First-principles data

[r2SCAN] Th2AgAl3 [P6/mmm]: bulk modulus = 84 GPa
[r²SCAN+rVV10] HfGeTe4 [Cmc21]: bulk modulus = 29 GPa
[r²SCAN+rVV10] TlCsTe2 [I4/mcm]: bulk modulus = 18 GPa
[r2SCAN] SnEu [Cmcm]: bulk modulus = 40 GPa
[r2SCAN] hexagonal Mg3BN3: bulk modulus = 108 GPa
[r2SCAN] NaF2(BF4) [P-1]: bulk modulus = 22 GPa
[r²SCAN+rVV10] Hf2LaTlS6 [Pmn21]: bulk modulus = 82 GPa
[r2SCAN] Ba2GdWO6 [Fm-3m]: bulk modulus = 150 GPa